crystal & space group & functional & remark & result \\
\hline
PtPdSi$_2$ & No. 26 & RPBE & doubtful: the k-mesh, or the interpolation on it, may be too coarse & N(E) within ~0.2 eV of E$_F$ 0.255 states/eV per atom \\
Cu$_4$In$_3$AlO$_8$ & No. 12 & HSE & - & calculated band gap E$_g$ 1.9 eV \\